Calculated properties

1. O4Pb3 (Pbam, orthorhombic): r²SCAN shear modulus μ 24 GPa, modulus of elasticity in tension 61 GPa
2. LaPdSn (Pnma), (010) surface: GGA-PBEsol surface energy σ 1.1 J m-2